First-principles data

An O atom (bonded to 1 In and 3 Zn; 3.24 Å from the defect) at an O vacancy (charge 0; the missing O was bonded to 2 Ga and 1 Zn; nearest metals Zn at 1.6 Å, Ga at 1.8 Å, Ga at 1.8 Å, Zn at 3.2 Å and In at 3.4 Å) in a-InGaZnO$_4$ (cooling rate 270 K/ps) was studied in LAK on r2SCAN geometries (remark: such values missed their lab check; a learned potential made the glass), where its ¹⁷O C_Q equals 1.47 MHz.